{"compound": "SiH₃F adspecies on the Si termination of tetragonal WSi₂(112)", "method": "rev-vdW-DF2", "intra-adsorbate F–Si bond length [angstrom]": 1.61, "intra-adsorbate Si–H bond length [angstrom]": 1.49}